Within r²SCAN, a neutral Pd antisite on the Hf site (Pd(Hf)) in MgHf₂Pd₉ (P4/mmm) (24-atom supercell, referenced to the pure elements) is found to have an E_f of 3.9 eV.
Within PBEsol, a neutral vacancy on the In sublattice (V(In)) in Mg₉In₄ (I4/m) (Mg-rich case, periodic cell with 39 atoms) (remark: doubtful) is found to have an E_f of 0.8 eV.
Within PBEsol, a neutral Al vacancy (next to 3 As and 3 P) in GaAl6P3As4 (P-1) (28-atom cell, from the pure elements) is found to have an E_f of 1.8 eV.
A neutral Ti vacancy (site 2 of 2) in Ti4AgAl5 (P4/mmm) (40-atom cell, from the pure elements) was studied in PBEsol, where its E_f equals 1.9 eV.